First-principles data

When monoclinic TaWMo2 in C2/m is calculated with EAM (force field), the lowest optical phonon at the zone centre (negative if imaginary) is 108.3 cm⁻¹.
We ran SevenNet-0 (machine-learned potential) on tetragonal Sr3In2O5Se in P4/mmm and found that its lowest optical phonon at the zone centre (negative if imaginary) is -90.20 cm⁻¹.
We ran PET-OMat-S (machine-learned potential) on zincite (zinc oxide) (+1.5% shear strain between [1-100] and [11-20]) and found that its lowest optical phonon at the zone centre (negative if imaginary) is 95.97 cm⁻¹.
When cubic LaAuF6 in Fm-3m is calculated with PBEsol, the lowest optical phonon at the zone centre (negative if imaginary) is -185.8 cm⁻¹.